With r2SCAN, we obtain for an O atom (bonded to 3 Ga; 3.48 Å from the defect) at interstitial H (charge -1; as a hydroxyl; nearest metals Ga at 2.5 Å, Ga at 2.6 Å, Ga at 2.6 Å, Ga at 2.7 Å and Ga at 3.0 Å) in amorphous form of Ga2O3 (remark: not checked against measurements; a learned potential made the glass; metals trap two of the electrons, and in HSE06 such forms are almost never as stable as charge +1; without the cell's charged background, about 0.2 eV higher per unit of positive charge; with the core hole its sign may differ) an initial-state O 1s binding-energy shift (relative to its element's mean in the defect-free film) of 0.23 eV and an initial-state O 1s binding-energy shift (relative to the same atom without the defect) of -0.19 eV.

Calculations on an O atom (bonded to 3 In and 1 Ga; 2.55 Å from the defect) at interstitial H (charge -1; as a hydroxyl; nearest metals Ga at 2.4 Å, In at 2.6 Å, In at 2.7 Å, In at 2.8 Å and In at 3.2 Å) in amorphous 4:1:1 indium-gallium-zinc oxide with LAK on r²SCAN geometries (remark: such values missed their lab check; a learned potential made the glass; metals trap two of the electrons, and in HSE06 such forms are almost never as stable as charge +1; includes a lasting rearrangement of the glass) yield a quadrupole coupling C_Q of ¹⁷O of 2.24 MHz.

Calculations on Si2Cl6 adsorbed on the bare (111) facet of Ir (coverage 0.98 × 10¹⁴ cm⁻², molecular state) with rev-vdW-DF2 (remark: the same calculation in r2SCAN+rVV10 missed its lab check; at best metastable, as a reacted form is lower in r2SCAN+rVV10) yield an adsorption energy (negative if bound) of -0.57 eV.

With r2SCAN, we obtain for an O vacancy with added Cl near the interface of amorphous HfO2 on amorphous In2O3 (0.0 Å into the amorphous HfO2 from interface 1) (remark: one site in one model; a lower structure may be missing; not checked against measurements) a binding energy (positive if bound) relative to a free Cl atom (Fermi level at the VBM of amorphous In2O3) of 0.93 eV, a binding energy (positive if bound) relative to a free Cl atom (Fermi level at mid-gap of amorphous In2O3) of 1.49 eV and a binding energy (positive if bound) relative to a free Cl atom (Fermi level at the CBM of amorphous In2O3) of 2.05 eV.

Calculations on the reaction H(g) → H(surface) on H-adsorbed Mo(110) (θ = 7.2 H/nm², initially adsorbate-free surface) (0.84 nm² surface cell) with r²SCAN+rVV10 (remark: this method missed its lab check) yield a mean reaction energy (from zero up to this coverage) of -3.18 eV.

With r2SCAN, we obtain for an In atom (neighbours O at 2.03, 2.08, 2.10, 2.16 and 2.49 Å; nearest metal Zn at 3.25 Å) in amorphous 3:1:2 indium-gallium-zinc oxide (pristine structure from quench run 3) (remark: not checked against measurements; a learned potential made the glass) an initial-state In 1s binding-energy shift (relative to its element's mean in the defect-free film) of -0.15 eV.

With DD-r²SCAN, we obtain for Cr_{Al} in sapphire (Al2O3) (net spin moment: 1 μB for charge +2, 2 μB for charge +1) (remark: the carrier changes its orbital on the way; such barriers missed their lab check, and real ones can be far lower) a classical capture barrier from the configuration-coordinate curves (hole capture at charge +1) of 0.09 eV and a Marcus capture barrier (hole capture at charge +1) of 0.09 eV.

Calculations on an F atom (in C4F3; bonded to C; one of 3 alike) of reacted hexafluorobutadiene (split into 3 × F (on W) and C4F3 (on W)) on bare W(110) (coverage 0.88 per nm²) with RPBE ΔSCF on r²SCAN+rVV10 geometries (remark: its lab check passed, but had no case like this; other products may be lower) yield a core-level F 1s binding energy (from the Fermi level, calibrated to one measured line) of 685.58 eV.